First-principles data

Task: estimate the DFT-r2SCAN result for orthorhombic TmPdAs in #62.
Answer: density 10.46 g/cm³, energy above competing phases 9 meV/atom and states at Fermi level 0.02 per eV per atom

Task: estimate the DFT-r2SCAN result for tetragonal Hf8Ni9Sn8 in #115.
Answer: formation energy -0.6 eV/atom

Task: estimate the r2SCAN+rVV10 result for Sc8Sn4O11F10 in P1.
Answer: density 4.81 g/cm³, energy above competing phases 57 meV/atom and cohesive energy 6.11 eV/atom

Q: What does DD-r2SCANH with spin-orbit coupling give for hexagonal CaYSi4N7 in #173?
A: The excess of the least direct gap over the band gap by DD-r2SCANH is 0.35 eV.

Q: What does DFT-r2SCAN give for SmNi4Sn in F-43m (remark: 4f moments left out)?
A: The magnetic moment is 0.0 μB/atom.

Task: estimate the DFT-r2SCAN result for the (112) surface of SmAlO3 in Pnma (remark: 4f levels left out).
Answer: ionization potential 6.7 eV

Task: estimate the r2SCAN, with faces that a learned potential relaxed and DFT didn't result for tetragonal MnGaGe in #129.
Answer: formation energy of a 5 nm particle, from slabs that a learned potential relaxed and DFT didn't 0.051 eV per atom

Q: What does DFT-r2SCAN give for hexagonal rubidium zinc fluoride in #194?
A: The density is 4.29 g/cm³, the energy above competing phases is 67 meV/atom and the cohesive energy is 3.72 eV/atom.

Q: What does r2SCAN+rVV10 give for orthorhombic cesium strontium bromide in #62?
A: The magnetic moment is 0.0 μB/atom.

Task: estimate the DFT-r2SCAN result for monoclinic Sr2SiSe4 in #4.
Answer: electronic permittivity 5.07

Task: estimate the DFT-HSE06 result for tetragonal Ca4Bi2Te in #122.
Answer: calculated least direct gap 1.74 eV

Task: estimate the VASP (PBE) result for Pd on Rh(100), at 380 K and 0.5 ML/s.
Answer: terrace barrier 0.694 eV, descent barrier 0.729 eV, log10 of the islands per cm² 12.92, seed left bare at 1 ML 25.2 % and atoms swapped into the seed 0.0 %

Task: estimate the VASP (PBEsol with hybrid band edges) result for diamond (C), doped with 10^18.75 cm⁻³ B, grown at 900 °C with 10^−3 bar of hydrogen, annealed at 575 °C (remark: hydrogen from H2 or its compound with the anion, whichever gives it the lower chemical potential).
Answer: log10 of the holes per cm³ 16.36, log10 of the solubility per cm³ 17.41 and supersaturation 0.527 eV

Q: What does r2SCAN+rVV10 give for Rh3TlB2 in R-3m?
A: The volume is 13 Å³/atom.

Task: estimate the optB86b-vdW result for Y2AsI2 in R-3m.
Answer: formation energy -1.6 eV/atom

Q: What does DFT-r2SCAN give for interstitial H in Gd2MgNi2 in P4/mbm?
A: The binding energy of one added H atom is 0.54 eV, the volume that one added H atom takes up is -1.4 Å³ and the change of the cell's net moment with one H atom added is 0.00 μB.

Q: What does our DFT code (PBE) give for the NiSi2–Si junction (type B, P fraction 1/3 in atomic layer 0, doping density N = 3 × 10²⁰ cm⁻³)?
A: The electron barrier is 0.222 eV, the work of separation is 2.14 J/m², the Fermi level's depth in the slab's own bands is 0.00 eV and the log10 of the p-type contact resistivity is -8.76 Ω cm².

Task: estimate the learned potential, on a structure that it relaxed and DFT didn't result for the (101) surface of W2MoReC4 in Pmm2.
Answer: adsorption energy of N by a learned potential, on a structure that it relaxed and DFT didn't -0.62 eV

Task: estimate the r2SCAN ΔSCF energy and orbital transition dipole, with a fixed refractive index result for hBN with C on B(-1,0) B(-1,1) B(0,0) B(0,1) N(-1,-1) N(-1,0) N(0,-1) N(0,0) at (+2, +2)% strain.
Answer: radiative lifetime 3.86 ns

Task: estimate the rev-vdW-DF2 result for Cs5PtTe in R3m.
Answer: density 4.08 g/cm³ and states at Fermi level 0.294 per eV per atom

Task: estimate the DFT-r2SCAN result for tetragonal LaRhSi in #129.
Answer: formation energy -1.0 eV/atom

Task: estimate the r2SCAN+rVV10, against HSE06's band edges result for Mg on Al's site in MgAl2Se4 in I-4.
Answer: defect's acceptor level, above the valence-band top 0.96 eV and defect's deepest level, from the nearer band edge 0.96 eV

Task: estimate the DFT-r2SCAN result for rhombohedral WMoB6(11-23) in #160.
Answer: surface energy 2.9 J/m2

Task: estimate the DFT-r2SCAN result for monoclinic Ca5Pd2 in #15.
Answer: density 3.26 g/cm³, energy above competing phases -4 meV/atom, cohesive energy 3.14 eV/atom and states at Fermi level 0.57 per eV per atom

Q: What does DFT-r2SCAN give for a neutral Zn vacancy in Pt2CuZn in P4/mmm (Zn-rich)?
A: The formation energy is 2.5 eV.

Task: estimate the r2SCAN+rVV10 result for rhombohedral Tl15Sm15In2Se32 in #166 (spin polarisation off).
Answer: formation energy -1.5 eV/atom

Task: estimate the band alignment in G0W0 (on r2SCAN's bands) result for monoclinic Sn4TeSe3(102) in #6.
Answer: ionisation energy by G0W0 5.40 eV and electron affinity by G0W0 at the most stable face 4.61 eV

Task: estimate the DFT-r2SCAN result for rhombohedral V3W3Si2 in #155.
Answer: calculated band gap 0.0 eV

Q: What does DFT-r2SCAN give for CuAl2-type Ta2Ni(101) (spin polarisation off)?
A: The surface energy is 3.0 J/m2.

Task: estimate the r2SCAN (on a learned potential's structures, which DFT didn't relax again where its forces were small, with any size correction from that potential's own relaxations) result for cubic Sr4Al6O12Te in #217.
Answer: migration barrier for interstitial Cu 1.51 eV

Task: estimate the VASP (r2SCAN) result for GaAs with 1×10¹³ cm⁻³ Hg at +0.3% strain.
Answer: binding energy 35.2 meV, rms radius 2.94 nm and freeze-out temperature 43.3 K

Q: What does DFT-r2SCAN give for Si: silicon with 2 Cu and 1 H added, in charge state −1, structure 2db24b?
A: The energy from the start is -0.34 eV.